First-principles data

[DFT-HSE06] Si, H–vacancy defect pair (H(i)–V(Si)), charge -1, spin 1, about C3v symmetry, nucleus: Si with 4 Si at 2.36 to 2.37 Å, 3.98 Å from the atom with the most spin, mean of 6 alike (remark: the ground state is unsure; the isotropic part lacks core polarization): Fermi-contact hyperfine coupling a for silicon-29 = -12.8 MHz, silicon-29 dipolar hyperfine coupling constant (A∥ − A_iso)/2 = -2.00 MHz